compound  space group  case  method  remark  calculated band-gap energy [eV]  experiment
LaRhO3  Pnma  -  HSE06  -  2.1  band gap 1.6 eV
PoSb₂  P-3m1, no. 164  -  HSE06 with spin-orbit coupling  -  0.0  -
BrHV  Pmmn, no. 59  -  r2SCAN+rVV10  -  1.0  -
beta-ferrous molybdate  C2/m, no. 12  -  r2SCAN+U  -  1.8  -
Ba2C3  C2/m  -  HSE06  -  1.1  -
Nd₂O₅SrZn  P4/ncc, no. 130  nonmagnetic calculation  r2SCAN  4f levels left out  3.8  -
O₆Os₂Sr  P-31m, no. 162  -  HSE06  -  2.4  -
ErNi₂O₅Sc  P-1, no. 2  -  r2SCAN+U  4f levels left out  3.6  -